- NdAg8Zn4 in I4/mmm: phonons alone in r²SCAN, at 300 K r2SCAN electron mean free path at 300 K 9.0 nm
- Ge3 Te4 in R-3m: phonons alone in r²SCAN, at 300 K r2SCAN electron mean free path at 300 K 2.9 nm
- C3 O2 Ti6 in C2/m: phonons alone in r²SCAN, at 300 K r2SCAN electron mean free path at 300 K 8.1 nm
- Sc6Te2Se in C2/m: phonons alone in r²SCAN, at 300 K r2SCAN electron mean free path at 300 K 4.1 nm
- Zr5TiN6 in C2/m: phonons alone in r²SCAN, at 300 K r2SCAN electron mean free path at 300 K 3.8 nm
- In2 La1 Ni2 in C2/m: phonons alone in r²SCAN, at 300 K r2SCAN electron mean free path at 300 K 6.5 nm
- Li2Ni5Si in Pbam: phonons alone in r²SCAN, at 300 K r2SCAN electron mean free path at 300 K 7.9 nm
- Nb2AlC MAX phase in P63/mmc: phonons alone in r²SCAN, at 300 K r2SCAN electron mean free path at 300 K 8.8 nm
- Ru7B3 in P63mc: phonons alone in r²SCAN, at 300 K r2SCAN electron mean free path at 300 K 1.4 nm
- C2 Hf3 N1 in Immm: phonons alone in r²SCAN, at 300 K r2SCAN electron mean free path at 300 K 12.8 nm
- Mo1 N1 Ta1 in P4/nmm: phonons alone in r²SCAN, at 300 K r2SCAN electron mean free path at 300 K 15.5 nm
- Hf3 Ir2 Y1 in Fmm2: phonons alone in r²SCAN, at 300 K r2SCAN electron mean free path at 300 K 3.4 nm
- Hg1 S2 Tm4 in Cmcm: phonons alone in r²SCAN, at 300 K r2SCAN electron mean free path at 300 K 3.6 nm
- Mo7 W5 in P2/m: phonons alone in r²SCAN, at 300 K r2SCAN electron mean free path at 300 K 14.5 nm
- Ge2 Pt5 in C2/c: phonons alone in r²SCAN, at 300 K r2SCAN electron mean free path at 300 K 5.1 nm
- Si1 Ta1 Zr1 in I4/mmm: phonons alone in r²SCAN, at 300 K r2SCAN electron mean free path at 300 K 9.9 nm